Simulation summary

monoclinic gallium sesquioxide, complex of an indium substitutional on gallium and a sulfur substitutional on oxygen, charge +1, spin 1/2, on the O site with 3 Ga at a mean 1.91 Å and the Ga site with 6 O at a mean 2.00 Å, about C1 symmetry, nucleus: Ga with 4 O at 1.81 to 1.89 Å, 2.88 Å from the atom with the most spin | DD-PBE0 on HSE06 geometries (remark: this charge is never the stable one) | quadrupole coupling eQVzz/h of ⁶⁹Ga 19.2 MHz | net spin on the atom (in its Voronoi cell) -0.005 electrons
gallium(III) antimonide (space group F-43m), under [100] uniaxial tensile stress | r²SCAN | distance between the Ga-Sb neighbours that the load stretches most (at 0% tensile strain) 2.657 Å | distance between the Ga-Sb neighbours that the load stretches most (at 1% tensile strain) 2.660 Å | distance between the Ga-Sb neighbours that the load stretches most (at 2.5% tensile strain) 2.666 Å | distance between the Ga-Sb neighbours that the load stretches most (at 5% tensile strain) 2.678 Å | distance between the Ga-Sb neighbours that the load stretches most (at 7.5% tensile strain) 2.692 Å | distance between the Ga-Sb neighbours that the load stretches most (at 10% tensile strain) 2.708 Å
the aqueous cleavage of the Si-O bond of Si(OH)2F-OSiH3 (a cluster model of SiO2) by water, 6 further explicit waters, in pure water, associative path | r2SCAN-D4/SMD//B3LYP-D4 (remark: this method missed its lab check; the change with temperature is unreliable) | log10 of the Eyring rate per bond in s⁻¹ (80 °C, in pure water) 5.1 | log10 of the Eyring rate per bond in s⁻¹ (160 °C, in pure water) 4.7
Mo(110), with half a layer of O in threefold hollows (2×1), C atom (in C9H24N3Zr; bonded to 2 H, N, C and Zr) of reacted Zr(NEtMe)4 (split into C9H24N3Zr (on Mo and O) and C3H8N (on Mo)), coverage 0.55 per nm² | PBEsol ΔSCF on r2SCAN+rVV10 geometries (remark: its lab check passed, but had no case like this; other products may be lower) | core-level C 1s binding energy (from the Fermi level, calibrated to one measured line) 285.93 eV
α-quartz silicon(IV) oxide, complex of a zirconium substitutional on silicon and an oxygen monovacancy, total magnetization (μB): 0 for q = 0, 1 for q = -1 | DD-r2SCAN + one-dimensional multiphonon theory with HSE06 coupling (remark: from an extrapolated curve; such values missed their lab check badly, and real capture can be far faster) | direct multiphonon capture cross-section at 300 K (electron capture at charge 0) 7.1e-18 cm²
β-trisilicon tetranitride, complex of a magnesium substitutional on silicon and silicon on the nitrogen site, charge +1, on the N site with 3 Si at 1.73 Å, atom: N with 3 Si at 1.75 to 1.88 Å and 1 Mg at 2.20 Å, 1.9 Å from the defect | PBEsol ΔSCF on r2SCAN geometries (remark: such values missed their lab check) | core-level N 1s binding-energy shift (relative to the same site in the perfect crystal) 0.31 eV | core-level N 1s binding-energy shift (relative to the mean over N's sites in the perfect crystal) 0.41 eV
zincite (zinc monoxide), iron interstitial defect, minimum-energy geometry along the jump path | r²SCAN (remark: a rival form or path lies close; not checked against measurements) | relaxation volume (charge +2, Fermi level at the valence band top) 16.6 Å³ | relaxation volume (charge +2, Fermi level at the conduction band bottom) 19.9 Å³
monoclinic ZrO2 (space group P21/c), Ga on Zr's site next to Si on Zr's site, charge -1, atom: O with 1 Si at 1.66 Å, 1 Ga at 2.03 Å and 1 Zr at 2.15 Å, 1.7 Å from the defect | PBEsol ΔSCF on r2SCAN geometries (remark: such values missed their lab check) | core-level O 1s binding-energy shift (relative to the same site in the perfect crystal) 0.66 eV | core-level O 1s binding-energy shift (relative to the mean over O's sites in the perfect crystal) 0.44 eV
cuprite (red copper oxide), magnesium substitutional on copper, total magnetization (μB): 0 for q = +1, 1 for q = 0 | HSE06 (remark: it has rearranged away from the named sites) | transition level above valence band (+1/0) 1.52 eV | transition level below conduction band (+1/0) 0.51 eV
monoclinic HfO2 (space group P21/c), F on O's site next to La on Hf's site, charge -1, spin 1/2, on the O site with 3 Hf at a mean 2.08 Å, about C1 symmetry, nucleus: O with 4 Hf at 2.12 to 2.29 Å, 2.12 Å from the atom with the most spin | HSE06 (remark: this charge is never the stable one) | isotropic ¹⁷O hyperfine coupling a -3.91 MHz | axial ¹⁷O hyperfine coupling b (A∥ = a + 2b) -7.17 MHz | quadrupole coupling eQVzz/h of ¹⁷O 0.36 MHz | field-gradient asymmetry η 0.75 | net spin on the atom (in its Voronoi cell) 0.089 electrons | net p spin on the atom (in its PAW sphere) 0.021 electrons
clean (10-10)-oriented GaN surface, reaction Ga(CH3)3(g) → Ga(CH3)2* + CH3* (dissociative adsorption; Ga(CH3)2 goes to the N atom and CH3 to the B atom) at two bonded surface atoms (bare B and bare N), 1.32 nm² simulation cell | transition-state theory on ωB97M-V//r2SCAN+rVV10 (remark: r2SCAN+rVV10 missed its lab check on barriers) | log10 of the rate of crossing the barrier in s⁻¹ (from the gas at 1 Torr, per free site, 700 °C) 1.3 | log10 of the rate of crossing the barrier in s⁻¹ (from the gas at 1 Torr, per free site, 900 °C) 1.0 | log10 of the rate of crossing the barrier in s⁻¹ (from the gas at 1 Torr, per free site, 1100 °C) 0.7 | log10 of the rate constant of crossing the barrier in s⁻¹ (from the adsorbed state, 700 °C) 7.5 | log10 of the rate constant of crossing the barrier in s⁻¹ (from the adsorbed state, 900 °C) 8.4 | log10 of the rate constant of crossing the barrier in s⁻¹ (from the adsorbed state, 1100 °C) 8.9
bilayer of HfSSe (S-Hf-Se from the bottom) on GaSe midway between AbbA BaC and AbbA CbA stacking, stacking listed bottom to top, anions in uppercase, layers strained to a common in-plane lattice constant | r2SCAN+rVV10 (remark: not checked against measurements) | energy relative to AbbA BaC stacking 8.74 meV per unit cell | interlayer spacing between the facing atomic planes 3.295 Å | electrostatic potential step (vacuum above minus below) -93.2 mV
diamond cubic elemental silicon (space group Fd-3m), complex of a substitutional gallium atom and a substitutional selenium atom, minimum-energy configuration at every charge state | r²SCAN | lowest principal value of the elastic dipole (positive if it expands the crystal) (charge 0) 1.8 eV | middle principal value of the elastic dipole (positive if it expands the crystal) (charge 0) 5.4 eV | highest principal value of the elastic dipole (positive if it expands the crystal) (charge 0) 5.4 eV
SiC (space group P63mc), W on Si's site at the Si core of the basal 30° Shockley partial, 4H polytype, Burgers vector 1/3⟨1-100⟩, line along ⟨11-20⟩, glide plane (0001), core structure: glide set, with its core atoms paired along the line, one defect per 12.3 Å of line | r²SCAN | distance from W to its nearest atom (at the core, charge +1) 2.01 Å | Löwdin charge of W (at the core, charge +1) 1.20 e | Hirshfeld moment of W (at the core, charge +1) 0.67 μB | distance of its best site from the core's centre (charge +1) 2.7 Å | excess Voronoi volume of its best site in the clean core (charge +1) 4.3 %
interstitial O near the interface of amorphous Al2O3 on amorphous SiO2, 4.7 Å into the amorphous Al2O3 from interface 1, bonded to 2 Al + 1 O at charge +1, bonded to 3 Al at charge -2 | HSE06 (remark: one site in one model; the glass itself may hold the carrier; includes a wider rearrangement of the stack; its depth differs with its charge; this method missed its lab check; includes rebonding) | vertical level above valence band of amorphous Al2O3 (charge +1 to 0) 3.02 eV | relaxation energy after the vertical transition (charge +1 to 0) 2.98 eV | mass-weighted displacement ΔQ between the charge states (+1/0) 14.4 amu^½ Å
low-density non-crystalline InGaZnO4 (mass density 5.24 g/cm³), O atom (neighbours Zn at 1.92 Å (which has 4 O), In at 2.07 Å (4 O), In at 2.12 Å (4 O); 1.87 Å from the defect) at an O vacancy (charge +2; the missing O was bonded to 1 In, 1 Ga and 1 Zn; nearest metals Zn at 1.8 Å, In at 2.3 Å, Ga at 2.5 Å, Ga at 3.5 Å and In at 4.0 Å) | r2SCAN with half a core hole (remark: such values missed their lab check; a learned potential made the glass; includes a lasting rearrangement of the glass) | shift of the onset of the O K-edge absorption (relative to the same atom without the defect) 0.77 eV | shift of the centroid of the O K-edge absorption (relative to the same atom without the defect) -0.38 eV
reaction AlH(CH3)2* → AlH(CH3)* + CH3* on Al-terminated γ-TiAl(110) precovered with 3.7 CH3CH(CH3)O per nm², periodic surface cell of 1.37 square nanometres | optB88-vdW//rev-vdW-DF2 (remark: the same calculation in rev-vdW-DF2 missed its lab check on clean surfaces' barriers; the layer rearranges into a higher form than its reference, and a lower one may exist; the search may have missed a lower arrangement of the layer; the barrier may be far too high, as the top wasn't joined to the reactant; any barrier to entering the layer is left out; no saddle, as the path falls straight to the products; further bonds break past the saddle) | energy of the proposed path's top relative to the gas-phase reactant -0.62 eV
polar orthorhombic (Pca21) Hf0.5Zr0.5O2 with La on 6.25% of the cation sites, Y on 6.25% of the cation sites and compensating vacancies on 3.12% of the O sites, stress-free, one quasi-random Hf14Zr14La2Y2O62 cell, single domain, axis 1 the long one and 3 along the polarization as counted from fluorite | PBEsol (remark: not checked against measurements) | elastic constant C44 70 GPa | elastic constant C55 62 GPa | elastic constant C66 91 GPa
hafnium(IV) silicate (space group I4_1/amd), complex of a boron substitutional on silicon and a phosphorus substitutional on silicon, charge 0, Cs symmetry, local vibrational mode: the highest of 6 | PBEsol at r2SCAN's lattice (remark: its lab check passed, but had no case like this; may lie within the host's longitudinal optical band) | harmonic wavenumber 1117 cm-1
amorphous SnO2 network, reaction Sn-O + NH3 → Sn-NH2 + H-O of one molecule with one Sn-O bond, one representative bond, d(Sn–O) = 2.07 Å, forming ∠Sn–O–Sn = 113° and 128°, attacked Sn bound to 5 O, leaving O to 3 Sn | r2SCAN on r2SCAN+rVV10 geometries (remark: barely checked against measurements; a learned potential made the glass; other bonds change too; probably about 0.2 eV too low, to judge by coupled cluster on molecules; the search is unsure in glasses with a metal; includes the molecule's move from another atom, where it may react more easily; the attacked bond doesn't fully break) | activation barrier (from the molecule's lowest state beside the bond) 1.29 eV
non-crystalline In–Ga–Zn oxide with [In]:[Ga]:[Zn] = 1:4:1, O atom (bonded to 2 Ga and 2 Zn at 1.87 to 2.20 Å), defect-free, melt-quenched sample 4 | HSE06 on r2SCAN geometries (remark: such values missed their lab check; a learned potential made the glass) | quadrupole coupling C_Q of ¹⁷O -4.10 MHz
Si2CN4 (space group Aea2), vanadium (V, which isn't a vacancy) on C's site, with chemical potentials relative to the elements of -2.71 eV for V and 0 eV for C | r2SCAN with HSE06 band edges (remark: not converged with the cell's size; the host itself is unstable; the chemical potentials are unsure; not checked against measurements) | formation energy with Fermi level at valence band top (charge +2) 1.48 eV
Pd2Si (space group P-62m), Mg migration by the vacancy mechanism, on Pd's site, paired with a vacancy of Pd | RPBE on r2SCAN geometries (remark: not checked against measurements) | solute-vacancy binding energy (positive if they attract) 0.03 eV
interstitial oxygen close to the interface of SiO2 with the (11-20) face of 4H-SiC, depth of 0.6 Å in amorphous SiO2 from interface 1, 2 Si neighbor(s) in charge state +2, 2 Si neighbor(s) in charge state -2 | TASK (remark: one site in one model; its rebonding leaves an atom further out short of a bond; the defect moves or rebonds away from this site; not converged with the cell's size; its depth differs with its charge; the same calculation in HSE06 missed its lab check) | effective correlation energy U (charge -1) -0.57 eV